{"formula": "a-InGaZnO4 at a low density of 5.24 g/cm³", "case": "Ga atom (bonded to 4 O; 3.98 Å from the defect) at interstitial H (charge -1; as H on metal; nearest metals In at 1.8 Å, Zn at 2.0 Å, Zn at 2.4 Å, Zn at 2.5 Å and In at 3.2 Å)", "xc": "HSE06 on r2SCAN geometries", "remark": "such values missed their lab check; a learned potential made the glass; usually not the lowest form at this charge", "nuclear quadrupole coupling constant C_Q of ⁷¹Ga [MHz]": -22.5}